Computed values

[DFT-r2SCAN] Ga3AlP4 in P-43m, Ar at an interstitial site, alloy with ordered site occupancies: distance from the Ar atom to its nearest neighbour, Ga (charge +2) = 2.51 Å, distance from the Ar atom to its nearest neighbour, Al (charge 0) = 2.44 Å